First-principles data

Crystal  Symmetry  Case  Theory  Calculated gap between filled and empty levels [eV]
Sn2Hf2S3Se5  Pm, No. 6  tellurium substitutional on selenium (Te_Se) (site 2 of 5), 1 in 10  HSE06  0.091